Simulation summary

Na₂P₂Th (#164) by DFT-r2SCAN → energy of formation -1.05 eV per atom
RbKAu2 (Fm-3m) by r2SCAN+rVV10 → energy of formation -0.23 eV per atom
AsMg₂Sb₃Sr₂ (#99) by DFT-r2SCAN → energy of formation -0.91 eV per atom
As₂P₃Y (#2) by DFT-r2SCAN → energy of formation -0.61 eV per atom
C₂Th (#139) by DFT-r2SCAN → energy of formation -0.36 eV per atom [experimental value: C2Th (monoclinic, C2/c): formation enthalpy -122.2 kJ/mol (298 K)]
TiTc2Si6 (I4/mmm) by DFT-r2SCAN → energy of formation -0.43 eV per atom
SbSeTi₆ (#200) by DFT-PBE → energy of formation -0.36 eV per atom
Ba2MnCd3Sb4 (P3m1) by r2SCAN+rVV10 → energy of formation -0.67 eV per atom
LiCoAl2 (Fm-3m) by DFT-r2SCAN → energy of formation -0.31 eV per atom
CaTcRuP2 (I-4m2) by DFT-r2SCAN → energy of formation -0.95 eV per atom
F₆NiRb₂ (#225) by DFT-r2SCAN → energy of formation -2.50 eV per atom
NH4BF4 (F-43m) by r2SCAN+rVV10 → energy of formation -1.82 eV per atom
BaSnTe2 (R-3m) by DFT-PBEsol → energy of formation -0.97 eV per atom
NaO₂Sc (#141) by DFT-r2SCAN → energy of formation -3.04 eV per atom
AlB2-type B₂Y (#191) by DFT-r2SCAN → energy of formation -0.63 eV per atom
Dy4Pd5Bi4 (P-43m) by DFT-r2SCAN → energy of formation -0.95 eV per atom
CsNb2HO5 (C2), no spin by DFT-r2SCAN → energy of formation -2.41 eV per atom
N₄P₂Pb (#8) by r2SCAN+rVV10 → energy of formation -0.40 eV per atom
Bi₂Li₃S₄Se₂Y (#12) by r2SCAN+D4 → energy of formation -1.27 eV per atom
As₄B₅O₂₀Sb (#82) by r2SCAN+rVV10 → energy of formation -1.84 eV per atom
S₂ScY₂ (#139) by DFT-r2SCAN → energy of formation -1.78 eV per atom
Li₂PdPt (#62) by r2SCAN+rVV10 → energy of formation -0.49 eV per atom
MgPt2Be (P4/mmm) by DFT-r2SCAN → energy of formation -0.84 eV per atom
wurtz-stannite CdGeLi₂O₄ by DFT-r2SCAN → energy of formation -1.94 eV per atom